| crystal | space group | case | functional | remark | result | expt. |
|---|---|---|---|---|---|---|
| BiSn$_{6}$Ni | C2/m, no. 12 | (110) slab, film thickness 17.1 Å | r²SCAN+rVV10 | - | mean density of states in a window of roughly ±0.2 eV centred on E$_{F}$ 0.412 states/eV per atom | - |
| SiC$_{2}$N$_{4}$ | Pn-3m, no. 224 | Li incorporated on the C sublattice (LiC), 1 out of 16 | DD-RSH-CAM | doubtful | calculated widest gap in the density of states around E$_{F}$ 2.932 eV | - |
| Au$_{2}$Sc$_{2}$Mg | P4/mbm, no. 127 | (100) slab, film thickness 7.6 Å | r²SCAN+D3(BJ) | - | mean density of states in a window of roughly ±0.2 eV centred on E$_{F}$ 0.754 states/eV per atom | - |
| MgBaPH | P4/nmm, no. 129 | - | HSE06 hybrid DFT | - | lattice parameter along the a axis 4.311 Å; lattice constant c 9.467 Å; mass per unit volume 3.655 g/cc; mean distance to the closest neighbouring atom 2.624 Å; mean bond length at the Ba site for 4-fold coordination 2.648 Å | - |
| rhombohedral Bi2Se3 | R-3m | Sc substituting for Bi, 7.14% Sc | DD-r²SCANH+SOC | - | calculated widest gap in the density of states around E$_{F}$ 0.524 eV; calculated E$_{LUMO}$ − E$_{HOMO}$ 0.524 eV | undoped Bi2Se3 (R-3m): band gap = 0.3 eV (298 K) |
| Mo$_{6}$TaTi$_{2}$ | C2/m, no. 12 | (010) slab, film thickness 13.2 Å | optB88-vdW | - | work function 4.40 eV | - |
| SrRhSn | P4/nmm | neutral Sn vacancy, 24-atom cell, from the pure elements | MACE-MPA-0 (machine-learned potential) | - | defect formation energy 2.57 eV | - |
| CsF$_{2}$ | I4/mmm, no. 139 | (001) slab, film thickness 7.1 Å | DFT (PBEsol) | - | calculated band gap 0.00 eV | - |
| AlCuPtTi | F-43m, no. 216 | (110) slab, film thickness 8.6 Å | PET-OMat-S (machine-learned potential) | - | surface energy 1.60 J m-2 | - |
| GeSi$_{8}$C | Imm2, no. 44 | neutral native Ge interstitial ($\mathrm{Ge_{i}}$), simulation box of 50 atoms | SOGGA | - | mean density of states in a window of roughly ±0.4 eV centred on E$_{F}$ 0.065 states/eV per atom | - |
| Y3PtIn3Sn2 | P-62m | (10-10) surface, 19.5 Å film | optPBE-vdW | doubtful: it includes the strain energy of another functional's geometry | surface energy 0.69 J m-2 | - |
| AlGa$_{3}$Ag | P6$_{3}$mc, no. 186 | (10-10) slab, film thickness 5.1 Å | HSE06 hybrid DFT | doubtful: it includes the strain energy of another functional's geometry | surface energy 0.58 J m-2 | - |